Computed values

Compound & System & Method & Remark & Height above the topmost non-hydrogen atom of the adsorbate-free surface [Å] \\
\hline
pristine AlN(10-10) & F atom (bonded to Al of the surface; F-surface Al 1.68 Å) of reacted SF6 (split into F3S (on N) and 3 × F (on Al)), adsorbed at a surface density of 1.08 × 10¹⁴ per cm² & r²SCAN+rVV10 & other products may be lower & 1.7 \\